## MgZnO2 in P-4m2
DFT-r2SCAN results
ΔE<sub>f</sub>: -2.28 eV/atom

## SrCaTiZrO<sub>6</sub> in F-43m
DFT-PBE results
ΔE<sub>f</sub>: -3.17 eV/atom

## In<sub>4</sub>PAs<sub>3</sub> in I-42m
DFT-PBE results
ΔE<sub>f</sub>: -0.24 eV/atom

## MgSc2ZrO6 in P21/c
DFT-PBE results
remark: doubtful: it includes the strain energy of another functional's geometry
ΔE<sub>f</sub>: -3.21 eV/atom

## TaReS<sub>4</sub> in P-6m2
rev-vdW-DF2 results
ΔE<sub>f</sub>: -0.82 eV/atom

## In<sub>3</sub>Al<sub>3</sub>N<sub>4</sub>As<sub>2</sub> in P3m1
MACE-MPA-0 (machine-learned potential) results
ΔE<sub>f</sub>: -0.28 eV/atom

## TaMoN2 in P-3m1
PET-OMat-S (machine-learned potential) results
ΔE<sub>f</sub>: -0.76 eV/atom

## YZn<sub>3</sub>PAs<sub>2</sub> in P-6m2
DFT (LDA) results
ΔE<sub>f</sub>: -0.30 eV/atom

## Al3B3N4As2 in P3m1
DFT (LDA) results
remark: doubtful: it includes the strain energy of another functional's geometry
ΔE<sub>f</sub>: -0.24 eV/atom

## Mg<sub>6</sub>S<sub>3</sub>Se<sub>2</sub>Te in Cm
DFT-PBEsol results
ΔE<sub>f</sub>: -1.24 eV/atom

## Hf<sub>2</sub>Sn<sub>2</sub>PtTe<sub>10</sub> in P3m1
SevenNet-0 (machine-learned potential) results
remark: doubtful: it includes the strain energy of another functional's geometry
ΔE<sub>f</sub>: -0.47 eV/atom

## GaNi<sub>3</sub> in Pm-3m
DFT-PBEsol results
ΔE<sub>f</sub>: -0.32 eV/atom